DFT results

Q: What does PET-OMat-S (machine-learned potential) give for HfPd4Zn (space group F-43m, No. 216) (remark: without LO-TO splitting)?
A: The top optical phonon is 333 cm-1.

Q: What does SOGGA give for Ti5MoCo4 (space group P4/mmm, No. 123)?
A: The energy of formation is -0.3 eV/atom.